Simulation summary

According to PBEsol (partly with r2SCAN force constants) + T-matrix, Mg_In in ZnInGaO₄ [R3m] (ordered model, q = -1) (remark: not checked against measurements; the defect's scattering is probably a little low; a charged defect's resonance can depend on the cell's size; the real, disordered material conducts heat much less well) has a frequency of the lowest phonon-scattering resonance, sharp or broad, determined from scattering phase shifts of 3.9 THz.
At the optB86b-vdW on r2SCAN geometries level, Zr_Ni in Ni₃Si [Pm-3m] (remark: not checked against measurements) shows a defect formation energy of dissolved Zr, chemical potentials fixed by bulk Zr and bulk Ni of 0.82 eV.
According to rev-vdW-DF2, the reaction cyclo[CH(CH₃)CH₂CH₂CH₂CH₂]* → cyclo[C(CH₃)CH₂CH₂CH₂CH₂]* + H* on Si-terminated HfSi(210) (axes b < c < a) has a d(C–H) at the transition state for the bond being cleaved of 1.75 Å, an imaginary frequency of the transition state (magnitude, rigid slab) of 869 cm^-1, a transition-state net Bader charge of the adsorbate of -0.59 e and a ΔE_ZPE‡ for the forward reaction of -0.17 eV.
At the DFT (PBEsol) level, magnesium-doped wurtzite BeO (8.33% of cation sites) (stress-free, one Be₄₄Mg₄O₄₈ SQS, homogeneous ferroelectric reversal along the path through the layered-hexagonal nonpolar reference) (remark: the same calculation in r2SCAN+rVV10 missed its lab check; real films switch at far lower fields) shows an E_c (intrinsic, max. path slope, forward) of 43.3 MV/cm and a theoretical intrinsic coercivity from the steepest slope of the polarization-reversal path, backward of 43.4 MV/cm.
At the ωB97M-V/SMD//B3LYP-D4 level, the Sc(OH)F(H₂O)-NHSc(OH)₂(H₂O) + H₂O₂(aq) Sc-N bond-cleavage step without O-O scission, on a cluster model of ScN (with 3 extra explicit water molecules and 1 M etchant, route where the new group first attaches to the metal) (remark: this method missed its lab check; includes the metal's uptake of water; the metal may hold too few waters; forms with a further bridge, which can be much lower, were left out) shows an electronic energy of the entrance-channel complex relative to the separated-reactant asymptote of -159.5 kJ/mol, an electronic energy of TS1 (Sc–O bond formation and H transfer) relative to the separated reactants of -128.2 kJ/mol, an electronic energy, with respect to the isolated reactants, of the intermediate with the bond unbroken and a new group other than H2O bound to the metal centre of -170.7 kJ/mol, a relative electronic energy of transition state 2 (Sc-N scission and H transfer, separated reactants as zero) of -114.4 kJ/mol and a relative electronic energy of the product complex (separated reactants set to zero) of -215.9 kJ/mol.
According to r2SCAN+rVV10, the etch step (*C)3Si(OH) + H2O(g) → (*C)2Si(OH)2 + *CH (H2O breaking the Si-C back bond) on H-terminated 4H-SiC(0001) (one H per surface Si atom) (cell area 0.98 nm²) (remark: not checked against measurements; on the hexagonally stacked one of this polytype's two terraces) has a reactant adsorption energy (negative if bound) of -0.39 eV and an energy of the product state with respect to the non-interacting reactants of 1.33 eV.
At the r2SCAN+rVV10 level, a free-standing (100) nanosheet of β-Ga₂O₃ (C2/m) containing 6 layers of cations (indexed on a 12.2 × 3.0 × 5.8 Å cell, 2×1 cell, bare, doped with 1 Sn for Ga and 1 N for O per 35 Å² cell, dopants in the second cation layer) (remark: not checked against measurements) shows a shortest interatomic distance between Sn and N of 2.05 Å and an average change in bond vectors far from the dopants of 0.01 Å.
At the r2SCAN meta-GGA level, an O atom (bonded to 1 Ga and 2 Zn; 3.17 Å from the defect) at interstitial H (charge -1; as H on metal; nearest metals Zn at 1.6 Å, Zn at 1.9 Å, Zn at 2.7 Å, Ga at 2.9 Å and Zn at 3.3 Å) in a-In–Ga–Zn–O with cation ratio In:Ga:Zn = 1:3:6 (remark: such values missed their lab check; a learned potential made the glass; usually not the lowest form at this charge; includes a lasting rearrangement of the glass) shows a nuclear quadrupole coupling constant C_Q of ¹⁷O of 5.32 MHz and an asymmetry parameter η of the electric field gradient tensor of 0.26.